Calculated properties

silicon-doped AlGaN alloy (33% Al, doping level 10^19.5 cm^-3, growth conditions T = 1200 °C and Δμ(N) = −1 eV)
functional: VASP (PBEsol, Makov-Payne)
remark: the most electrons that any dose of the donor gives
doping limit in cm⁻³ (log10): 20.43